Computed values

compound  space group  lab value  theory  result
KMg<sub>4</sub>As<sub>3</sub>  P4/mmm  -  DFT-r2SCAN  mass density 2.94 g/cm³; E<sub>hull</sub> (compound itself excluded from the hull) 25 meV/atom; cohesive energy 2.83 eV atom⁻¹
NiTi<sub>11</sub>O<sub>24</sub>  Cmmm  -  r2SCAN+U  mass density 4.34 g/cm³; E<sub>hull</sub> (compound itself excluded from the hull) 42 meV/atom
Mg8Cu9Be4  P1  -  DFT-PBEsol  mass density 4.60 g/cm³; E<sub>hull</sub> (compound itself excluded from the hull) 73 meV/atom; electronic density of states at the Fermi level N(E<sub>F</sub>) 0.35 per eV per atom
TaNbIr  I4mm  -  DFT-r2SCAN  mass density 15.36 g/cm³; E<sub>hull</sub> (compound itself excluded from the hull) 243 meV/atom; cohesive energy 7.50 eV atom⁻¹; electronic density of states at the Fermi level N(E<sub>F</sub>) 0.80 per eV per atom
Zr<sub>5</sub>CN<sub>4</sub>  P6<sub>3</sub>/mmc  -  DFT-r2SCAN  mass density 7.07 g/cm³; E<sub>hull</sub> (compound itself excluded from the hull) 49 meV/atom; cohesive energy 7.25 eV atom⁻¹; electronic density of states at the Fermi level N(E<sub>F</sub>) 0.22 per eV per atom
monoclinic CuO  C2/c  density 6.51 g/cm³ (tenorite, calculated from unit cell)  r2SCAN+U+rVV10  mass density 6.46 g/cm³; E<sub>hull</sub> (compound itself excluded from the hull) -142 meV/atom
NiGe<sub>2</sub>  Fm-3m  -  DFT-r2SCAN  mass density 7.38 g/cm³; E<sub>hull</sub> (compound itself excluded from the hull) 59 meV/atom; cohesive energy 4.24 eV atom⁻¹; electronic density of states at the Fermi level N(E<sub>F</sub>) 0.34 per eV per atom
CsTaTeO<sub>6</sub>  P4<sub>1</sub>22  -  DFT-r2SCAN  mass density 6.48 g/cm³; E<sub>hull</sub> (compound itself excluded from the hull) -84 meV/atom; cohesive energy 5.28 eV atom⁻¹